First-principles data

At the HSE06, with the interface's dipole by r²SCAN level, monoclinic Gd2MgHfO6 (P2_1/c) (partner: GaAs(110)) shows a barrier for electrons from GaAs(110) by HSE06, with the interface's dipole by r2SCAN of 2.46 eV and a barrier for holes from GaAs(110) by HSE06, with the interface's dipole by r2SCAN of 2.52 eV.